{"compound": "NbRe2Se2Te4", "space_group": "P3m1", "method": "DFT (LDA)", "electronic DOS in a window of about ±0.2 eV centered on the Fermi energy [states/eV per atom]": 0.977, "highest spin magnetic moment among all atomic sites [μ_B]": 0.000}
{"compound": "MnPt7", "space_group": "I4/mmm", "system": "+1.5% uniaxial strain parallel to [110]", "method": "N12", "electronic DOS in a window of about ±0.2 eV centered on the Fermi energy [states/eV per atom]": 1.164, "near-EF spin polarization [%]": 21.47, "highest spin magnetic moment among all atomic sites [μ_B]": 3.569}
{"compound": "Cu3AsS4", "space_group": "Pm", "method": "DFT (LDA)", "electronic DOS in a window of about ±0.2 eV centered on the Fermi energy [states/eV per atom]": 0.454}
{"compound": "PdSn4", "space_group": "Ccce", "method": "DFT-r2SCAN", "remark": "doubtful", "electronic DOS in a window of about ±0.2 eV centered on the Fermi energy [states/eV per atom]": 0.381}